DFT results

When BeCu2GeS4 (space group I-4) (temperature: 300, grain: 20, mass of: Cu, mass: 6.9) is calculated with Boltzmann equation in PET-MAD, on a structure that the potential relaxed and DFT didn't, with Cu's mass set to 6.9, the mean lattice thermal conductivity in grains of 20 nm at 300 K by the Boltzmann equation in a learned potential, with one element's mass changed is 4.74 W/(m K). When AcAl2LaO6 (space group Fm-3m) (temperature: 300, grain: 20, mass of: Ac, mass: 144.0) is calculated with Boltzmann equation in PET-MAD, on a structure that the potential relaxed and DFT didn't, with Ac's mass set to 144, the mean lattice thermal conductivity in grains of 20 nm at 300 K by the Boltzmann equation in a learned potential, with one element's mass changed is 5.89 W/(m K).